DFT results

Q: What does PBEsol give for X2-Y2SiO5 (No. 15) (remark: of the electrons alone, at long wavelengths)?
A: The RI is 1.89 and the birefringence magnitude is 0.0297.
Measurements on it find a refractive index of 1.8 (at 420 nm, at emission peak wavelength).

Task: estimate the HISS result for K3B6O10Br (No. 160) (structure from r2SCAN relaxation).
Answer: calculated lowest direct bandgap 7.29 eV

Q: What does HSE06+D3 give for C15 V2Hf (No. 227)?
A: The elastic tensor component C33 is 244 GPa, the elastic tensor component C44 is 57.5 GPa and the elastic tensor component C66 is 90.8 GPa.
In experiments on it, the C44 is 17 GPa (Laves C15, 200 K).

Task: estimate the BEEF-vdW result for USi2 (No. 141) (remark: in its own antiferromagnetic order).
Answer: net spin moment 0.00 μB/atom